First-principles data

compound	symmetry	theory	result
Ir1 Nb1	P21/m	r2SCAN	avg. Bader vol. (Nb) 12.7 Å³; avg. Bader vol. (Ir) 19.4 Å³
Be2 Bi1 F8 Rb1	R32	r2SCAN	principal EFG component Vzz at the Rb site 5.55 ×10²¹ V/m²; Rb quadrupolar asymmetry parameter ηQ 0.00; Rb quadrupolar coupling magnitude 17.9 MHz; highest-frequency Rb NQR line 8.96 MHz; principal EFG component Vzz at the Bi site -11.3 ×10²¹ V/m²; Bi quadrupolar asymmetry parameter ηQ 0.00
C8H17NO8	P-1	r2SCAN+rVV10	me*[100] 3.1 m0
Ra2YAg5S6	C2/m	r2SCAN	formation energy from the elements -1.2 eV/atom
Ge1 Si1 Te3	P-31m	r2SCAN+rVV10	Fermi-level density of states 0.46 per eV per atom
Au1 Br2 Cs1	R-3m	r2SCAN+rVV10 shifted to the HSE06 gap	E_onset (direct absorption, α = 1/μm) 5.05 eV; computed absorption onset relative to the band gap 0.56 eV; E_onset (direct absorption, α = 10/μm) 5.81 eV; direct absorption coefficient at 589 nm 0.00 per μm; ideal solar cell efficiency for a 0.5 μm thick absorber with direct absorption only 0.0 %
Np1 O6 Rb2 Zr1	Fm-3m	r2SCAN	volume 15 Å^3/atom
Br6 Ca1 Li1 U1	P-31c	r2SCAN+U shifted to the HSE06 gap	refractive index for 589 nm light polarised normal to the c axis 1.91; index of refraction along c at a wavelength of 589 nm 1.89